First-principles data

Crystal  Symmetry  System  Method  Result
ZrMgN2  I4_1/amd, no. 141  -  r²SCAN+rVV10  ΔEf -1.7 eV atom⁻¹
SrSb3  C2/m, no. 12  -  Meep, on r²SCAN  WGP extinction ratio at 365 nm 31.1 dB; wire-grid transmission for the passed polarisation at 365 nm 66 %
BeCdS2  Pna2_1, no. 33  -  Boltzmann equation in r²SCAN  wave-like tunneling fraction of the lattice thermal conductivity at 300 K from the Boltzmann transport equation with r2SCAN 1.97 %; κph anisotropy ratio (max/min, 300 K, r2SCAN-BTE) 1.20; lattice contribution to the thermal conductivity along the least conducting axis at 300 K, calculated by solving the BTE with the r²SCAN functional 7.00 W/(m·K); mean fractional phonon linewidth at T = 300 K from r²SCAN Boltzmann transport calculations 1.19 %; κl,avg at T = 300 K (r²SCAN) 7.7 W/(m·K)
Cu2AgAsTe4  I-4, no. 82  temperature: 300  r²SCAN+rVV10  four-phonon contribution to the total scattering rate of heat-carrying phonons at 300 K (BTE, r2SCAN) 19.0 %; phonon mean free path at 50% cumulative lattice thermal conductivity at 300 K (BTE, r2SCAN) 41.5 nm
orthorhombic Mo3Lu2O12  -  -  an independent-particle absorption spectrum (r²SCAN, shifted to HSE06's gap)  calculated optical absorption edge minus bandgap 0.09 eV; Δn(589 nm) 0.008; refractive index at a wavelength of 589 nm 1.83
HgCu2SiSeS3  Cm, no. 8  -  AMSET without the carriers' screening of phonons (r²SCAN's bands fitted to HSE06's, with spin-orbit coupling)  POP share of the total electron scattering rate at 600 K (pure crystal) 94 %; AMSET n-type PF_best/PF_worst at 600 K and the optimal doping for the best axis 1.7; peak n-type thermoelectric power factor S²σ at 600 K along the most favorable axis, from AMSET 5.4 μW/(cm K²); σ (AMSET, ne = 10¹⁹ cm⁻³, T = 600 K) 109 S/cm; electron mobility at n = 10¹⁹ cm⁻³ and 600 K (AMSET) 68 cm2/V·s
SnTi3N  Cmcm, no. 63  (010)-oriented surface  r²SCAN  γ_surf 1.7 J/m²
Zn7MgTe8  F-43m, no. 216  -  r²SCAN+rVV10  B0 50 GPa
Pt3GaB  Cmcm  (130) surface  r²SCAN  work function Φ 5.1 eV
Ru2HoSiC  Cmcm, no. 63  -  isotropic Eliashberg theory in r²SCAN  superconducting transition temperature from isotropic Eliashberg theory 0.4 K
AuPdTe4  P2/m, no. 10  -  r²SCAN  calculated bandgap 0.0 eV
ZrGd2O5  Pnma, no. 62  (210)-oriented surface  r²SCAN  γ_surf 0.9 J/m²